We ran PBEsol ΔSCF on HSE06 geometries on an O atom (bonded to 2 Si at 1.62 to 1.63 Å with an angle of 147°; 2.3 Å from the defect's centre; 4.5 Å into the amorphous SiO2 from the interface) at an O vacancy (charge 0; 5.6 Å into the amorphous SiO2 from the interface) in a stack of SiO$_2$ on (001)-oriented Si$_{0.75}$Ge$_{0.25}$ strained to match the silicon lattice (remark: atoms' shifts narrowly missed their lab check; one small model of the interface; the alloy is an ordered stand-in) and found that its O 1s core-level shift relative to the same atom in the defect-free structure is -0.09 eV, its initial-state component of the O 1s CLS vs. the same atom in the defect-free cell is 0.15 eV and its final-state (screening) contribution to the O 1s binding energy shift relative to the same atom in the defect-free structure is -0.24 eV.

We ran PBEsol ΔSCF on HSE06 geometries on an O atom (bonded to 1 Ga at 1.80 Å, 1 Hf at 1.98 Å and 1 In at 2.23 Å; 2.2 Å from the defect's centre; 0.8 Å into the amorphous InGaZnO4 from the interface) at an O vacancy (charge +2; 0.9 Å into the amorphous InGaZnO4 from the interface) in a stack of a-HfO$_2$-coated a-InGaZnO$_4$ (remark: atoms' shifts narrowly missed their lab check; one small model of the interface; includes a wider rearrangement of the stack) and found that its O 1s core-level shift relative to the same atom in the defect-free structure is 0.29 eV, its initial-state component of the O 1s CLS vs. the same atom in the defect-free cell is 0.27 eV and its final-state (screening) contribution to the O 1s binding energy shift relative to the same atom in the defect-free structure is 0.02 eV.

We ran HSE06 ΔSCF on an O atom (bonded to 4 Al at 1.75 to 2.22 Å; 3.0 Å from the defect's centre; 2.2 Å into the amorphous Al2O3 from the interface) at an O vacancy (charge +2; 3.0 Å into the amorphous Al2O3 from the interface) in a stack of a-ZrO$_2$-coated a-Al$_2$O$_3$ (remark: atoms' shifts narrowly missed their lab check; one small model of the interface; includes a wider rearrangement of the stack; includes this model's interface dipole) and found that its O 1s XPS peak shift toward higher binding energy from the average position inside the amorphous ZrO$_2$ before the defect is introduced is 2.06 eV.

We ran r²SCAN ΔSCF on antimony on the gallium site in InGaZnO$_4$ (IGZO) (space group P2/m) (Ga and Zn ordered in rows, charge 0, atom: O with 2 Ga at 1.84 to 2.39 Å and 2 Zn at 1.94 to 1.96 Å, 4.1 Å from the defect) (remark: such values missed their lab check) and found that its O 1s BE shift referenced to the same crystallographic site in the pristine host is -0.42 eV, its O 1s BE shift referenced to the mean over O sites in the pristine host is -0.34 eV, its initial-state O 1s binding-energy shift with respect to the corresponding site in the pristine crystal is -0.44 eV and its screening contribution to the O 1s binding-energy shift with respect to the corresponding site in the pristine crystal is 0.02 eV.

When an added O atom (bonded to 3 Ga at 1.91 to 1.93 Å; 1.2 Å into the Al0.25Ga0.75N from the interface at the N face (000-1) of Al0.25Ga0.75N) at an N dangling bond (backed by three Ga) with O in place of the N (charge 0; 1.2 Å into the Al0.25Ga0.75N from the interface at the N face (000-1) of Al0.25Ga0.75N) in a stack of Al$_2$O$_3$/Al$_{0.25}$Ga$_{0.75}$N(0001) is calculated with HSE06 ΔSCF (remark: atoms' shifts narrowly missed their lab check; one small model of the interface; the glass has partly ordered; includes this model's interface dipole), the O 1s XPS peak shift toward higher binding energy from the average position inside the amorphous Al$_2$O$_3$ before the defect is introduced is -0.03 eV.

When an O atom (bonded to 3 Al at 1.82 to 1.90 Å; 2.4 Å from the defect's centre; 3.5 Å into the amorphous Al2O3 from the interface) at an O vacancy (charge 0; 2.8 Å into the amorphous Al2O3 from the interface) in a stack of Al$_2$O$_3$ on the As-terminated In$_{0.5}$Ga$_{0.5}$As(001) surface is calculated with PBEsol ΔSCF on HSE06 geometries (remark: atoms' shifts narrowly missed their lab check; one small model of the interface; the alloy is an ordered stand-in), the O 1s core-level shift relative to the same atom in the defect-free structure is -0.08 eV, the initial-state component of the O 1s CLS vs. the same atom in the defect-free cell is 0.12 eV and the final-state (screening) contribution to the O 1s binding energy shift relative to the same atom in the defect-free structure is -0.20 eV.

We ran HSE06 ΔSCF on r²SCAN+rVV10 geometries on an O atom (bonded to H and C, and to Hf of the surface; donating 2 H bonds to O) of intact adsorbed 2,2,6,6-tetramethyl-3,5-heptanedione (enol) on ($\bar{1}$11)-oriented monoclinic HfO$_2$ after surface hydroxylation (2.3 × 10¹⁴ terminal and 2.3 × 10¹⁴ bridging OH groups/cm²) (adsorbate coverage of 0.57 per nm²) (remark: not checked against measurements; at best metastable, as a reacted form is lower) and found that its core-level O 1s binding-energy shift (relative to O bonded to H and C in gaseous Hthd) is 0.63 eV.

When an O atom (bonded to 2 Si at 1.59 to 1.67 Å with an angle of 138°; 1.6 Å from the defect's centre; 0.1 Å into the Si from the Si/SiO2 interface at the channel's lower face) at a Si dangling bond (backed by two Si and one O) (charge +1; 1.0 Å into the Si from the Si/SiO2 interface at the channel's lower face) in a stack of Hf$_{0.5}$Zr$_{0.5}$O$_2$-on-SiO$_2$ dielectric stack on the (001) surface of silicon is calculated with HSE06 ΔSCF (remark: atoms' shifts narrowly missed their lab check; one small model of the interface; includes this model's interface dipole), the O 1s core-level shift relative to the mean binding energy inside the defect-free amorphous SiO$_2$ on the channel's upper face is -0.49 eV.

When an O atom (neighbours Zn at 1.89 Å (which has 4 O), Zn at 1.92 Å (4 O), Zn at 2.04 Å (3 O), Zn at 2.10 Å (4 O); 2.46 Å from the defect) at an O vacancy holding one H (charge -1; as H on metal; the missing O was bonded to 4 Zn; nearest metals Zn at 1.6 Å, Zn at 1.6 Å, Zn at 1.8 Å, Zn at 2.1 Å and Zn at 3.3 Å) in amorphous InZnO_x (In/Zn = 1/2) is calculated with r²SCAN ΔSCF (remark: not checked against measurements; a learned potential made the glass; it may ionize in a larger cell; metals trap two of the electrons, and in HSE06 such forms are almost never as stable as charge +1; without the cell's charged background, about 0.2 eV higher per unit of positive charge), the XPS chemical shift ΔE$_b$ of the O 1s level relative to its mean in the defect-free film is -0.11 eV.

When Nb on Zr's site next to interstitial O in monoclinic ZrO2 (space group P21/c) (charge -1, atom: O with 1 Nb at 2.01 Å, 2 Zr at 2.18 to 2.25 Å and 5 O at 2.30 to 2.59 Å, part of the defect) is calculated with r²SCAN ΔSCF (remark: such values missed their lab check), the O 1s BE shift referenced to the mean over O sites in the pristine host is -0.84 eV, the initial-state contribution to the O 1s core-level shift relative to the average over O sites in the perfect crystal is -0.50 eV and the core-hole screening component of the O 1s XPS chemical shift with respect to the mean over oxygen sites in the defect-free crystal is -0.34 eV.

We ran HSE06 ΔSCF on r²SCAN geometries on an O atom (neighbours Ga at 1.83 Å (which has 4 O), Ga at 1.85 Å (4 O), Zn at 1.97 Å (4 O)) in amorphous GaZnO_x (Ga/Zn = 2/1) (quenched structure 5, no defects) (remark: not checked against measurements; a learned potential made the glass) and found that its XPS chemical shift ΔE$_b$ of the O 1s level relative to its mean in the defect-free film is 0.06 eV.

When an O atom (in a molecule with no bond to the surface; bonded to C and Si; one of 3 alike) of intact adsorbed (3-aminopropyl)triethoxysilane on amorphous SiO$_2$ surface with Si-CH$_3$ species at an areal density of 4.1 nm⁻² (adsorbate coverage of 0.69 per nm²) is calculated with PBEsol ΔSCF on r²SCAN+rVV10 geometries (remark: not checked against measurements; one small patch, and a learned potential made the glass), the core-level O 1s binding-energy shift (relative to O bonded to C and Si in gaseous APTES) is -0.40 eV.

When an O atom (bonded to C and Si; one of 3 alike) of intact adsorbed Si(OEt)4 on amorphous Al$_2$O$_3$ surface with OH at an areal density of 7.2 nm⁻² (adsorbate coverage of 0.45 per nm²) is calculated with HSE06 ΔSCF on r²SCAN+rVV10 geometries (remark: not checked against measurements; one small patch, and a learned potential made the glass; the surface is metastable, as it has a lower form), the O 1s BE shift from O bonded to C and Si in TEOS vapor is 0.45 eV.

We ran HSE06 ΔSCF on an O atom (bonded to 2 Si at 1.61 to 1.62 Å with an angle of 155°; 4.2 Å from the defect's centre; 0.3 Å into the amorphous SiO2 from the interface) at a Si vacancy with added 4 H (charge 0; 3.4 Å into the Si from the interface) in a stack of SiO2 on Si(001) (model 3) (remark: atoms' shifts narrowly missed their lab check; one small model of the interface) and found that its O 1s XPS peak shift toward higher binding energy from the average position inside the amorphous SiO$_2$ before the defect is introduced is -0.97 eV.

When an O atom (neighbours In at 2.02 Å (which has 5 O), In at 2.05 Å (5 O), In at 2.19 Å (6 O); 2.14 Å from the defect) at an O vacancy (charge +2; the missing O was bonded to 4 In; nearest metals In at 2.3 Å, In at 2.3 Å, In at 2.5 Å, In at 2.7 Å and Ga at 3.8 Å) in amorphous InGaO_x (In/Ga = 2/1) is calculated with HSE06 ΔSCF on r²SCAN geometries (remark: not checked against measurements; a learned potential made the glass; without the cell's charged background, about 0.2 eV higher per unit of positive charge), the XPS chemical shift ΔE$_b$ of the O 1s level relative to its mean in the defect-free film is -0.35 eV.

We ran r²SCAN ΔSCF on an O atom (neighbours Ga at 1.83 Å (which has 4 O), Ga at 1.83 Å (4 O), Zn at 2.00 Å (5 O)) in amorphous GaZnO_x (Ga/Zn = 1/2) (quenched structure 4, no defects) (remark: not checked against measurements; a learned potential made the glass) and found that its XPS chemical shift ΔE$_b$ of the O 1s level relative to its mean in the defect-free film is 0.14 eV.

We ran PBEsol ΔSCF on r²SCAN geometries on Na on Zn's site next to S on O's site in wurtzite ZnO (space group P63mc) (charge +1, atom: O with 1 S at 1.73 Å, 2 Zn at 2.06 to 2.08 Å and 1 Na at 2.19 Å, 1.6 Å from the defect) (remark: such values missed their lab check) and found that its O 1s BE shift vs. pristine crystal is 1.34 eV.

When an O atom (bonded to 1 H at 1.00 Å and 3 Ga at 1.95 to 2.12 Å; bonded to the added H; 4.1 Å into the amorphous InGaZnO4 from the interface) at N on O's site with added H (charge +6; 3.7 Å into the amorphous InGaZnO4 from the interface) in a stack of a-Al$_2$O$_3$-coated a-InGaZnO$_4$ is calculated with HSE06 ΔSCF (remark: atoms' shifts narrowly missed their lab check; one small model of the interface; includes a wider rearrangement of the stack; an unsure alignment; atoms move off their sites), the O 1s core-level shift relative to the same atom in the defect-free structure is 3.03 eV.

When an O atom (in C4H13N2OTi; bonded to H and Ti; accepting an H bond from O) of the adsorbed product of the step O-Ti(NMe2)3* + H2O → O-Ti(NMe2)2(OH)* + HNMe2 (earlier: Ti(NMe2)4 binds at O-H and loses NMe2 as HNMe2) on (0001) face of hexagonal-phase La$_2$O$_3$ after hydroxylation, with OH at an areal density of 10.0 nm⁻² (adsorbate coverage of 0.83 per nm²) is calculated with HSE06 ΔSCF on r²SCAN+rVV10 geometries (remark: its lab check passed, but had no case like this; one of several forms of this termination; the surface is metastable, as it has a lower form; the substrate's O line converged slowly; the product may have lower forms; a little less sure, as it converged slowly), the O 1s core-level shift with respect to the substrate line is 2.89 eV.

We ran PBEsol ΔSCF on r²SCAN geometries on an O atom (bonded to 1 Si at 1.60 Å and 1 Ti at 1.85 Å with an angle of 140°; bonded to the added Ti; 3.4 Å into the amorphous SiO2 from the electrode's outer plane) at Ti on Si's site (2.6 Å into the amorphous SiO2 from the electrode's outer plane) in a stack of amorphous SiO$_2$ capacitor with Ru(0001) electrodes and 1.1 excess O atoms per nm² (remark: atoms' shifts narrowly missed their lab check; one small model of the interface; the shift's zero is unsure by a few tenths of an eV) and found that its O 1s core-level shift relative to the mean binding energy 3 to 5.5 Å from the metal in defect-free amorphous SiO$_2$ is -1.39 eV, its O 1s binding energy shift due to initial-state effects, taking as reference the mean line 3 to 5.5 Å from the metal in the defect-free amorphous SiO$_2$ layer is -0.58 eV and its screening part of the O 1s XPS chemical shift, measured from the mean line position 3–5.5 Å away from the metal in amorphous SiO$_2$ with the defect absent is -0.81 eV.

When an O atom (in C5H7O2; bonded to C, and to Si of the surface; one of 2 alike) of reacted acetylacetone (enol) (split into C5H7O2 (on Si) and H (on Si)) on bare silicon (111) in the adatom and rest-atom (2×2) reconstruction (adsorbate coverage of 0.65 per nm²) is calculated with HSE06 ΔSCF on r²SCAN+rVV10 geometries (remark: not checked against measurements; the real surface's full reconstruction is left out; other products may be lower; less sure, as electrons probably drifted into a level that the hole pulls down), the core-level shift (CLS) of O 1s with respect to O bound to C in the free acetylacetone molecule is 0.53 eV.

We ran LAK ΔSCF on r²SCAN geometries on an O atom (bonded to 1 Si at 1.61 Å and 1 Hf at 2.00 Å with an angle of 141°; bonded to the added Si; 4.1 Å into the monoclinic HfO2(010) from the electrode's outer plane) at Si on Hf's site (3.1 Å into the monoclinic HfO2(010) from the electrode's outer plane) in a stack of TiN(001)/m-HfO$_2$(010)/TiN(001) stack (remark: atoms' shifts narrowly missed their lab check; one small model of the interface; the stack has a lower, rebuilt form; includes a wider rearrangement of the stack) and found that its O 1s core-level shift relative to the same atom in the defect-free structure is 1.41 eV.

When an O atom (bonded to 1 Si at 1.58 Å and 1 In at 2.05 Å with an angle of 130°; 2.7 Å from the defect's centre; 1.7 Å into the amorphous SiO2 from the interface) at an O vacancy with added 2 F (charge 0; at the interface) in a stack of amorphous SiO2 on amorphous InGaZnO4 (model 2) is calculated with r²SCAN ΔSCF on HSE06 geometries (remark: atoms' shifts narrowly missed their lab check; one small model of the interface), the O 1s core-level shift relative to the same atom in the defect-free structure is -0.18 eV.

We ran HSE06 ΔSCF on an O atom (bonded to 2 Si at 1.71 to 1.76 Å and 1 Zr at 2.16 Å; 1.5 Å from the defect's centre; 0.7 Å into the amorphous SiO2 from the interface) at an O vacancy (charge +2; 0.3 Å into the amorphous Hf0.5Zr0.5O2 from the interface) in a stack of a-Hf$_{0.5}$Zr$_{0.5}$O$_2$-coated a-SiO$_2$ (remark: atoms' shifts narrowly missed their lab check; one small model of the interface; includes a wider rearrangement of the stack; atoms move off their sites; includes this model's interface dipole) and found that its O 1s XPS peak shift toward higher binding energy from the average position inside the amorphous Hf$_{0.5}$Zr$_{0.5}$O$_2$ before the defect is introduced is 3.73 eV.

When lithium on the magnesium site paired with a missing oxygen atom in rock-salt magnesia (charge -1, atom: O with 5 Mg at 2.04 to 2.08 Å and 1 Li at 2.17 Å, 2.2 Å from the defect) is calculated with HSE06 ΔSCF on r²SCAN geometries (remark: such values missed their lab check), the O 1s BE shift vs. pristine crystal is -0.83 eV.